Calculated properties

compound; space group; method; magnetization M [μ_B/atom]
VRu2O6; C2/c; PBE+U; 0.15